Crystal & Case & Functional & Remark & Result \\
\hline
Ru(0001) with a (2×2) overlayer of 0.25 ML O in hcp hollow sites & reaction Hf(OtBu)4 → Hf(OtBu)3* + OtBu* (Hf(OtBu)4 = tetrakis(tert-butoxo)hafnium), lateral cell area: 1.76 nm² & r²SCAN+rVV10 & this method missed its lab check on barriers; the saddle covers only part of the step; the saddle may be that of another motion & transition-state level, with the zero of energy at the separated reactants -1.94 eV \\
clean (111) surface of copper & (1-ethyl-1,4-cyclohexadiene)(ethylbenzene)ruthenium adsorbed, lateral cell area: 1.48 nm² & transition-state theory on optB88-vdW//r²SCAN+rVV10 & not checked against measurements & molecular desorption activation energy from the local Arrhenius slope at 250 °C 1.06 eV; lg(k$_{des}$/s⁻¹), molecular desorption, T = 150 °C 5.1; lg(k$_{des}$/s⁻¹), molecular desorption, T = 250 °C 7.5; lg(k$_{des}$/s⁻¹), molecular desorption, T = 350 °C 9.1; lg(k$_{des}$/s⁻¹), molecular desorption, T = 450 °C 10.3 \\